Formula	Functional	Remark	Result
non-crystalline Se0.48Ge0.25In0.16Sb0.11	r2SCAN with HSE06's shift	a learned potential made the glass; this method failed a lab check: Tauc gap, between like materials	theoretical Tauc gap 0.605 eV
non-crystalline Hf0.51Zr0.29Al0.2O1.9	r2SCAN with HSE06's shift	a learned potential made the glass	theoretical Tauc gap 5.237 eV; refractive index at 633 nm 2.074
non-crystalline Al0.67Li0.33O1.17	r2SCAN with HSE06's shift	a learned potential made the glass	theoretical Tauc gap 5.519 eV; refractive index at 633 nm 1.627
non-crystalline Hf0.6Al0.35Ta0.05O1.85	r2SCAN with HSE06's shift	a learned potential made the glass	theoretical Tauc gap 5.311 eV; refractive index at 633 nm 1.993
amorphous Zr77Al12Ti11 oxide	r2SCAN with HSE06's shift	a learned potential made the glass	theoretical Tauc gap 4.651 eV; refractive index at 633 nm 2.157
amorphous Ge21S65Te14	r2SCAN with HSE06's shift	a learned potential made the glass; this method failed a lab check: Tauc gap, between like materials	theoretical Tauc gap 1.550 eV
non-crystalline S0.57As0.43	r2SCAN with HSE06's shift	a learned potential made the glass; this method failed a lab check: Tauc gap, between like materials	theoretical Tauc gap 2.057 eV
non-crystalline Hf0.56Zr0.33La0.11O1.94	r2SCAN with HSE06's shift	a learned potential made the glass	theoretical Tauc gap 5.281 eV; refractive index at 633 nm 2.135
non-crystalline Ta0.54Nb0.27Ge0.19O2.41	r2SCAN with HSE06's shift	a learned potential made the glass	theoretical Tauc gap 4.449 eV; refractive index at 633 nm 2.072
non-crystalline Se0.75Ge0.16Te0.09	r2SCAN with HSE06's shift	a learned potential made the glass; this method failed a lab check: Tauc gap, between like materials	theoretical Tauc gap 1.413 eV
amorphous P10Se90	r2SCAN with HSE06's shift	a learned potential made the glass; this method failed a lab check: Tauc gap, between like materials	theoretical Tauc gap 1.417 eV
non-crystalline Ta0.66Zr0.22Si0.12O2.33	r2SCAN with HSE06's shift	a learned potential made the glass	theoretical Tauc gap 4.871 eV; refractive index at 633 nm 2.033
non-crystalline Si0.65P0.27Mg0.08O2.06	r2SCAN with HSE06's shift	a learned potential made the glass	theoretical Tauc gap 7.523 eV; refractive index at 633 nm 1.466
non-crystalline Ta0.51Zr0.26Ti0.23O2.25	r2SCAN with HSE06's shift	a learned potential made the glass	theoretical Tauc gap 4.629 eV; refractive index at 633 nm 2.129
amorphous Hf28Al21Zr21Te30 oxide	r2SCAN with HSE06's shift	a learned potential made the glass	theoretical Tauc gap 4.258 eV; refractive index at 633 nm 2.055
amorphous Si75Al25 oxynitride with 71% N	r2SCAN with HSE06's shift	a learned potential made the glass	theoretical Tauc gap 4.946 eV; refractive index at 633 nm 1.898